| crystal | symmetry | case | method | remark | formation energy [eV per atom] | measured |
|---|---|---|---|---|---|---|
| ordered PdGe0.25Si0.75 | Pm, #6 | - | PET-OMat-S (machine-learned potential) | - | -0.50 | - |
| BaSrZr2O6 | I-42m | - | SevenNet-0 (machine-learned potential) | - | -3.26 | - |
| ordered Be5Hf0.5Zr0.5 | P6/mmm, #191 | - | GGA-PBE | - | -0.24 | - |
| ordered MgGa0.5Al1.5O4 | R-3m, #166 | - | SevenNet-0 (machine-learned potential) | - | -2.80 | - |
| ordered Mg0.5Cd0.5PbO2 | I4mm, #107 | - | r²SCAN+rVV10 | - | -1.42 | - |
| NbAsP | Cm, #8 | - | LAK | doubtful: it includes the strain energy of another functional's geometry | -0.55 | - |
| ordered BiSbS0.5Te2.5 | Cm, #8 | - | r²SCAN | doubtful: it includes the strain energy of another functional's geometry | -0.18 | - |
| Pb3C2Ge | P3m1 | - | LDA | doubtful: it includes the strain energy of another functional's geometry | 1.25 | - |
| Ag2InSn | P4/mmm | - | AM05 | doubtful: it includes the strain energy of another functional's geometry | 0.03 | - |
| ordered Cd0.5Mg0.5S0.5Se0.5 | P3m1, #156 | - | MACE-MPA-0 (machine-learned potential) | - | -0.98 | - |
| ordered Mg0.8Zn0.2O | Immm, #71 | - | MACE-MPA-0 (machine-learned potential) | - | -2.56 | - |
| Ag6AsPS6 | R3, #146 | - | GGA-PBEsol | - | -0.10 | - |
| CaPbZrHfO6 | R3m, #160 | - | MACE-MPA-0 (machine-learned potential) | - | -3.01 | - |
| ordered CsSn0.5Ge0.5Br2Cl | Pmmm, #47 | - | PET-OMat-S (machine-learned potential) | - | -1.38 | - |
| ordered In0.8Ga0.2Sb0.4As0.6 | Cm, #8 | - | SCAN | doubtful: it includes the strain energy of another functional's geometry | -0.24 | - |
| BaMoAs2O8 | C2/m, #12 | - | GGA-PBEsol | - | -1.79 | - |
| romarchite (tin monoxide) | - | - | r²SCAN+D3(BJ) | - | -1.47 | formation enthalpy = -68.4 kcal/mol (single crystal, 298 K) |
| InGaScAlO6 | R3, #146 | - | MACE-MPA-0 (machine-learned potential) | - | -2.57 | - |
| intermetallic Na4PdAu3Pb4 | C222, #21 | - | GGA-PBE | doubtful: it includes the strain energy of another functional's geometry | -0.22 | - |
| K2NaTaNb2O9 | Pm, #6 | - | GGA-PBEsol | - | -2.66 | - |
| niobium arsenide | I41md, #109 | - | SevenNet-0 (machine-learned potential) | - | -0.61 | - |
| Rb2SnF6 | P-3m1 | - | PET-MAD-S 1.6 (machine-learned potential) | - | -3.02 | - |
| ordered Na0.5Li0.5Se0.75S0.25 | P3m1, #156 | - | GGA-PBE | - | -0.82 | - |
| hafnia | Pca21, #29 | - | LDA | doubtful: it includes the strain energy of another functional's geometry | -3.97 | HfO2 (monoclinic, P21/c): formation enthalpy = -1144.7 kJ/mol (298 K) |
| Sn2GeSe6 | C2/m, #12 | - | PBE+D3 | doubtful: it includes the strain energy of another functional's geometry | -0.24 | - |
| Al5GaP2As3Sb | Cm, #8 | - | r²SCAN | - | -0.53 | - |
| MgSnGe2O4 | - | atomically thin sheet | SCAN | - | -1.50 | - |
| Dy2TaNbO8 | P2 | - | GGA-PBEsol | doubtful: the cells may be in different spin or electronic states, so their differences needn't come from the stated change | -3.21 | - |
| ordered Ge0.5Si0.5O2 | Pmn21, #31 | - | LAK | doubtful: it includes the strain energy of another functional's geometry | -2.32 | - |
| ordered Ge0.375Sn0.25Si0.375 | Cm, #8 | - | GGA-PBEsol | - | 0.07 | - |
| Si5C7 | P1 | - | r²SCAN | - | 0.74 | - |
| TaMoTe3Se | - | atomically thin sheet | r²SCAN | - | -0.42 | - |